Formula	Symmetry	Functional	Remark	Result
tetragonal TaNb$_{14}$Sb	#123	DFT-r2SCAN	-	electrons per atom (filled shells, Ta 5d) 3.9; band centre from the Fermi level (filled shells, Ta 5d) -1.75 eV; electrons per atom (filled shells, Nb 4d) 4.3; band centre from the Fermi level (filled shells, Nb 4d) -1.72 eV; electrons per atom (filled shells, Sb 5s) 1.4; band centre from the Fermi level (filled shells, Sb 5s) -10.79 eV
hexagonal SrLaPt$_8$B$_2$	#191	DFT-r2SCAN	metallic, and in good metals electrons carry most of the heat	bulk over shear modulus 2.74; longitudinal sound speed 4.28 km/s; transverse sound speed 2.12 km/s; mean sound speed 2.38 km/s; Debye temperature 278 K; minimum lattice thermal conductivity 0.73 W/(m K)
monoclinic YbPuGe$_2$O$_7$	#5	r2SCAN+U	-	electrons per atom (filled shells, Yb 5d) 1.0; band centre from the Fermi level (filled shells, Yb 5d) -4.86 eV; electrons per atom (filled shells, Yb 4f) 13.2; band centre from the Fermi level (filled shells, Yb 4f) -1.60 eV; electrons per atom (filled shells, Pu 6d) 1.2; band centre from the Fermi level (filled shells, Pu 6d) -5.04 eV
tetragonal Pd$_2$PtAgAu$_4$	#123	DFT-r2SCAN	-	nearest neighbours (Pd–Au) 2.84 Å; nearest neighbours (Pt–Au) 2.84 Å; nearest neighbours (Pd–Ag) 2.86 Å